NaGaSi (P63/mmc) by TASK → harmonic mean of the directional hole effective masses 0.196 mₑ
NiRh2Al3 (P-3m1) by PET-OMat-S (machine-learned potential) → min. optical phonon freq. at Γ (imag. as negative) 150.2 cm^-1